DFT results

DFT (r2SCAN) run on NaLiS [P4/nmm] finished: net magnetization = 0.00 μB per atom
DFT (r2SCAN) run on Mn5Si3-type Zr5Si3 finished: net magnetization = 0.00 μB per atom